{"formula": "MnCrI4", "sg": "C2/m", "xc": "r2SCAN+U+rVV10", "NN Cr–I separation [angstrom]": 2.76, "NN Mn–I separation [angstrom]": 2.84}
{"formula": "Pt12 Sc3 Ti1", "sg": "#123", "xc": "r²SCAN", "minimum Pt–Pt interatomic distance [angstrom]": 2.75, "NN Ti–Pt separation [angstrom]": 2.75, "NN Sc–Pt separation [angstrom]": 2.79}
{"formula": "Au1 Na1 O4 Pd1", "sg": "#74", "xc": "r²SCAN", "NN Pd–O separation [angstrom]": 2.00, "NN Au–O separation [angstrom]": 2.04, "NN Na–O separation [angstrom]": 2.20}
{"formula": "Ca1 F1 H1 O1", "sg": "#31", "xc": "r²SCAN", "NN O–H separation [angstrom]": 0.97, "NN H–F separation [angstrom]": 1.87, "NN Ca–F separation [angstrom]": 2.32}
{"formula": "CaYAu2", "sg": "Amm2", "xc": "r²SCAN", "NN Ca–Au separation [angstrom]": 2.99, "minimum Au–Au interatomic distance [angstrom]": 3.00, "NN Y–Au separation [angstrom]": 3.05}
{"formula": "Tl2Mn(SeO4)2·6H2O", "sg": "#14", "xc": "r2SCAN+U", "NN H–O separation [angstrom]": 0.98, "NN Se–O separation [angstrom]": 1.64, "NN Mn–O separation [angstrom]": 2.14, "NN Tl–O separation [angstrom]": 2.78}
{"formula": "Ba5 La1 Se6", "sg": "#12", "xc": "r2SCAN+rVV10", "NN La–Se separation [angstrom]": 3.09, "NN Ba–Se separation [angstrom]": 3.24}
{"formula": "Pd1 Rh2 Si1", "sg": "#123", "xc": "r²SCAN", "NN Rh–Si separation [angstrom]": 2.44, "minimum Pd–Pd interatomic distance [angstrom]": 2.82}
{"formula": "alpha-Li2Te2O5", "xc": "r2SCAN+rVV10", "NN Te–O separation [angstrom]": 1.86, "NN Li–O separation [angstrom]": 1.93}
{"formula": "Cs3 Dy2 Pr1 S6", "sg": "#12", "xc": "r2SCAN+rVV10", "NN Dy–S separation [angstrom]": 2.77, "NN Pr–S separation [angstrom]": 2.87, "NN Cs–S separation [angstrom]": 3.42}
{"formula": "Cl4 K2 Zn1", "sg": "#33", "xc": "r2SCAN+rVV10", "NN Zn–Cl separation [angstrom]": 2.23, "NN K–Cl separation [angstrom]": 3.08}
{"formula": "Ta4NbS8", "sg": "P63/mmc", "xc": "r²SCAN", "NN Ta–S separation [angstrom]": 2.45, "NN Nb–S separation [angstrom]": 2.51}
{"formula": "LiSc2PaSe6", "sg": "R3", "xc": "r2SCAN+rVV10", "NN Sc–Se separation [angstrom]": 2.66, "NN Li–Se separation [angstrom]": 2.71, "NN Pa–Se separation [angstrom]": 2.76}
{"formula": "Au1 Ge4 La2 Zn3", "sg": "#115", "xc": "r²SCAN", "NN Zn–Ge separation [angstrom]": 2.43, "NN Au–Ge separation [angstrom]": 2.63, "NN La–Ge separation [angstrom]": 3.33}
{"formula": "Ac1 Na2 Pu1 Te4", "sg": "#10", "xc": "r2SCAN+rVV10", "NN Pu–Te separation [angstrom]": 3.17, "NN Na–Te separation [angstrom]": 3.21, "NN Ac–Te separation [angstrom]": 3.30}
{"formula": "Dy2Fe12P7", "sg": "Pm", "xc": "r²SCAN", "NN Fe–P separation [angstrom]": 2.20, "NN Dy–P separation [angstrom]": 2.80}
{"formula": "B1 Ca1 Ru2 Sn2", "sg": "#123", "xc": "r²SCAN", "NN Ru–B separation [angstrom]": 2.12, "NN Ru–Sn separation [angstrom]": 2.68, "NN Ca–B separation [angstrom]": 3.07}
{"formula": "Bi1 Ca5 Ir2", "sg": "#140", "xc": "r²SCAN", "minimum Ir–Ir interatomic distance [angstrom]": 2.57, "NN Ca–Ir separation [angstrom]": 2.95, "NN Ca–Bi separation [angstrom]": 3.38}
{"formula": "LaCoAl", "sg": "Pnma", "xc": "r²SCAN", "NN Co–Al separation [angstrom]": 2.48, "NN La–Co separation [angstrom]": 2.88}
{"formula": "Ca10(AsO4)6(CO3)", "sg": "P1", "xc": "r²SCAN", "NN C–O separation [angstrom]": 1.27, "NN As–O separation [angstrom]": 1.68, "NN Ca–O separation [angstrom]": 2.29}
{"formula": "C4 Fe3 K1 O12", "sg": "#5", "xc": "r2SCAN+U", "NN C–O separation [angstrom]": 1.25, "NN Fe–O separation [angstrom]": 1.96, "NN K–O separation [angstrom]": 2.57}
{"formula": "In3 Pt1", "sg": "#62", "xc": "r²SCAN", "NN Pt–In separation [angstrom]": 2.79}
{"formula": "In1 Sb5 V3", "sg": "#191", "xc": "r2SCAN+rVV10", "NN V–Sb separation [angstrom]": 2.71, "minimum V–V interatomic distance [angstrom]": 2.71, "NN In–Sb separation [angstrom]": 3.70}
{"formula": "SrNi5Ge3", "sg": "Cmcm", "xc": "r²SCAN", "NN Ni–Ge separation [angstrom]": 2.29, "NN Sr–Ge separation [angstrom]": 3.17}
{"formula": "CuCdPu2O8", "sg": "Cmmm", "xc": "r²SCAN", "NN Pu–O separation [angstrom]": 1.88, "NN Cu–O separation [angstrom]": 1.95, "NN Cd–O separation [angstrom]": 2.09}
{"formula": "Rb3 Se8 Sn1 U3", "sg": "#166", "xc": "r2SCAN+rVV10", "NN U–Se separation [angstrom]": 2.86, "NN Sn–Se separation [angstrom]": 3.00, "NN Rb–Se separation [angstrom]": 3.41}
{"formula": "Ga6 Mn1 Y1", "sg": "#123", "xc": "r²SCAN", "minimum Ga–Ga interatomic distance [angstrom]": 2.42, "NN Mn–Ga separation [angstrom]": 2.58, "NN Y–Ga separation [angstrom]": 3.09}
{"formula": "B1 La1 N1 Ru1", "sg": "#129", "xc": "r²SCAN", "NN B–N separation [angstrom]": 1.47, "NN Ru–B separation [angstrom]": 2.27, "NN La–N separation [angstrom]": 2.55}
{"formula": "Cr1 Cu1 S4 Ti1", "sg": "#62", "xc": "r²SCAN", "NN Cu–S separation [angstrom]": 2.20, "NN Cr–S separation [angstrom]": 2.37, "NN Ti–S separation [angstrom]": 2.38}
{"formula": "Br8 Pa1 Pb1 Tl2", "sg": "#10", "xc": "r2SCAN+rVV10", "NN Pa–Br separation [angstrom]": 2.76, "NN Pb–Br separation [angstrom]": 2.95, "NN Tl–Br separation [angstrom]": 3.12}
{"formula": "Ag1 Mg1 Sc4", "sg": "#123", "xc": "r²SCAN", "NN Sc–Ag separation [angstrom]": 2.96, "NN Sc–Mg separation [angstrom]": 3.18}
{"formula": "Al2 Co9 Ta1", "sg": "#123", "xc": "r²SCAN", "NN Co–Al separation [angstrom]": 2.45, "minimum Co–Co interatomic distance [angstrom]": 2.45, "NN Ta–Co separation [angstrom]": 2.54}